DFT results

* Ga3AlN2As2 [Fmm2, no. 42]: r²SCAN+D3(BJ) electronic density of states near the Fermi level (within about 0.2 eV) 0.127 states/eV per atom
* Cu4MnSe4 [I-42m, no. 121]: LDA electronic density of states near the Fermi level (within about 0.2 eV) 0.373 states/eV per atom, spin polarization P close to the Fermi level 91.11 %, maximum atom-resolved spin moment 3.169 μB